DFT results

Crystal & Space group & Theory & Remark & Calculated energy gap [eV] \\
\hline
monoclinic Ir3Cr & P2/m, #10 & r²SCAN & not the ground state & 0.00 \\